Calculated properties

When Mo2SSe3 in P3m1 (+3% biaxial strain in the (0001) plane, other dimensions held) is calculated with PET-OMat-S+D3(BJ) (machine-learned potential), the energy relative to the unstrained cell is 23.89 meV/atom and the mean in-plane stress, positive in tension is 6.328 GPa.

We ran GGA-PBEsol on MgAl2Se4 in Ima2 (Ima2 order) and found that its calculated band gap is 1.53 eV.

We ran r2SCAN meta-GGA on Sr3Bi2O8 in R-3m and found that its volume is 17.0 Å³ per atom.

We ran HSE06 hybrid DFT on Ir7Ge in Fm-3m (remark: doubtful: it includes the strain energy of another functional's geometry) and found that its energy of formation is -0.05 eV per atom.

When AuPAs in P2_13 is calculated with WC, the energy of formation is 0.06 eV per atom.

We ran GGA-PBEsol on A15 CoV3 (-2% uniaxial strain along [001]) and found that its volume is 12.0 Å³ per atom.

When ZrHf2Sr2O8 in C2/m (on the lattice of Ba2Hf2ZrO8) is calculated with HSE06 hybrid DFT, the calculated band gap is 5.60 eV.

We ran AM05 on GaSrB2O6 in R-3 and found that its density of states within about 0.2 eV of the Fermi level is 0.702 states/eV per atom.

We ran GAM on GdOH in R-3m and found that its lowest optical phonon at the zone centre (negative if imaginary) is 87.84 cm⁻¹.

When Rh5Co in P-3m1 (-0.5% biaxial strain in the (0001) plane) is calculated with r2SCAN meta-GGA, the net moment is 0.44 μB per atom.

When In2ZnMg in R-3m is calculated with r2SCAN meta-GGA, the volume is 22.0 Å³ per atom.

When Sr4IrAg3 in R-3m is calculated with HISS, the bulk modulus is 34 GPa.

When PtLa4Se3 in Cmmm is calculated with SCAN (remark: doubtful: it includes the strain energy of another functional's geometry), the energy of formation is -2.01 eV per atom.

We ran DFT-LDA on AuCsTe in Cmcm and found that its calculated smallest direct gap is 1.724 eV.

When AlCo4Mn3 in Cmmm (+0.75% biaxial strain in the (001) plane) is calculated with GAM, the density of states within about 0.2 eV of the Fermi level is 1.125 states/eV per atom, the spin polarisation near the Fermi level is -7.96 % and the largest spin moment on one atom is 3.040 μB.

We ran DFT-LDA on CoIr7 in I4/mmm and found that its net moment is 0.00 μB per atom.